Computed values

crystal; method; ΔZPE of adsorption [eV]; Bader net charge Q_ads [e]; work-function difference between the surface with and without the adsorbate, one adsorbate per 2.45 nm² [eV]; ω_max of the adsorbate (harmonic) [1/cm]
Al(N(CH3)2)2Cp adsorbed on Al-terminated D023-ZrAl3(110); rev-vdW-DF2; 0.07; -1.15; -0.53; 3160